First-principles data

## the reaction N2* → 2 N* on Mo(110) precovered with 10.7 F per nm², 1.12 nm² cell
optB88-vdW//rev-vdW-DF2 results
remark: the same calculation in rev-vdW-DF2 missed its lab check on clean surfaces' barriers; the layer has a lower arrangement that the search missed; the layer rearranges into a higher form than its reference, and a lower one may exist
energy of the transition state less that on the clean surface, both relative to the gas: 0.81 eV

## reaction Ru(EtCp)2* → Ru(EtCp)* + (EtCp)* on Ru(0001) precovered with 0.6 (EtCp) per nm², surface cell area 1.59 nm²
r2SCAN+rVV10//rev-vdW-DF2 results
remark: the same calculation in rev-vdW-DF2 missed its lab check on clean surfaces' barriers; the clean surface's value is doubtful; DFT didn't follow the whole path
energy of the transition state less that on the clean surface, both relative to the gas: -0.08 eV

## the reaction Rh(C2H4)2(Cp)* → Rh(cyclo[CCHCHCHCH])(C2H4)2* + H* on Rh(111) precovered with 10.2 O per nm², 1.57 nm² cell
RPBE//rev-vdW-DF2 results
remark: it binds differently on the clean surface
energy of the transition state less that on the clean surface, both relative to the gas: 0.53 eV